DFT results

Crystal & Space group & System & Theory & Remark & Result \\
\hline
PbHfN2 & P4/nmm & - & DFT-PBEsol & - & hole eff. mass (directional harmonic avg.) 0.227 mₑ \\
Cd2Mg3Te5 & I-4m2 & - & DFT-r2SCAN & - & hole eff. mass (directional harmonic avg.) 0.368 mₑ \\
C8H4Cr2Te8P2 & Cmce & - & mBEEF & - & hole eff. mass (directional harmonic avg.) 2.144 mₑ \\
CaZn2O3 & Immm & keeping the SrZn2O3 lattice & DFT-r2SCAN & doubtful & hole eff. mass (directional harmonic avg.) 1.152 mₑ \\
BTe & Fmm2 & +2.25% shear, axes [010] and [100] & GLLB-SC & doubtful & hole eff. mass (directional harmonic avg.) 0.290 mₑ \\
C4O2S4 & P2_1/c & at 1.5 GPa & DFT (LDA) & - & hole eff. mass (directional harmonic avg.) 2.882 mₑ \\
Rb4O8ICl3 & Imm2 & uniaxially strained by -2% along [010] & DFT-PBEsol & - & hole eff. mass (directional harmonic avg.) 1.655 mₑ; strain energy 0.831 meV atom⁻¹; longitudinal stress in uniaxial tension (+) or compression (−) -0.524 GPa \\
PbSiTeO6 & P-6c2 & - & mBEEF & - & hole eff. mass (directional harmonic avg.) 0.708 mₑ \\
NaLa2TlSe4 & P2/m & - & vdW-DF-cx & - & hole eff. mass (directional harmonic avg.) 0.358 mₑ \\
TiSn2S4Se2 & C2/m & - & r2SCAN+rVV10 & doubtful: the gap is so narrow that the bands may be inverted & hole eff. mass (directional harmonic avg.) 0.585 mₑ \\
tetragonal pentaerythritol (C5H12O4) & - & - & DFT (LDA) & - & hole eff. mass (directional harmonic avg.) 3.106 mₑ \\
Ca3Mg2Li2P4 & P-3m1 & - & DFT-PBEsol & - & hole eff. mass (directional harmonic avg.) 0.296 mₑ; Voigt–Reuss–Hill shear modulus 43.72 GPa; E_VRH 104.2 GPa; c11 124.3 GPa; c12 34.02 GPa \\
FrRbK2Cl4 & P2/m & - & DFT-r2SCAN & doubtful & hole eff. mass (directional harmonic avg.) 1.804 mₑ \\
HgAl4As4Se & R3m & - & DFT-r2SCAN & - & hole eff. mass (directional harmonic avg.) 0.326 mₑ \\
Cu2MnZrS4 & Fmm2 & - & mBEEF & doubtful & hole eff. mass (directional harmonic avg.) 1.754 mₑ \\
Ca2Zr3O8 & C2/m & - & DFT-r2SCAN & doubtful & hole eff. mass (directional harmonic avg.) 2.017 mₑ \\